Q: What does r²SCAN give for wurtzite ZnO with Cd on 25% of the cation sites ((0001) film at 0% biaxial strain, one quasi-random Zn36Cd12O48 cell) (remark: not checked against measurements)?
A: The static permittivity perpendicular to c (at fixed strain) is 9.73 and the static permittivity along c (at fixed strain) is 10.67.